Calculations on ZnSrBaP2 in Cmc21 with r2SCAN+rVV10 yield a V/N of 26.5 Å³ per atom.
Calculations on Tb(SO3)F in P21/m with r²SCAN yield a bulk modulus of 70 GPa.
With r2SCAN+U+rVV10, we obtain for NbTiCrO6 in Pc a V/N of 10.7 Å³ per atom.
With DFT-LDA, we obtain for Y4Si3 in I-43d (compare: mixture) a volume V calculated within the local density approximation (LDA) of 22.72 Å³ per atom and a LDA formation energy of -0.797 eV per atom.
Calculations on an interstitial Ni atom (Ni(i)) in anatase titanium(IV) oxide with r2SCAN, against HSE06's band edges yield an energy separation between the deepest defect level and the nearest band edge of 1.74 eV.
Calculations on ScPtCd in Cmcm with r²SCAN yield a shear modulus G of 39 GPa and a Young's modulus of 105 GPa.
Calculations on NiAs-type magnesium telluride with DD-r2SCANH with spin-orbit coupling yield a DD-r2SCANH minimum direct gap minus fundamental gap of 1.43 eV.
Calculations on AgAl3As2Se2 in C2 with HSE yield a formation enthalpy of -0.62 eV per atom.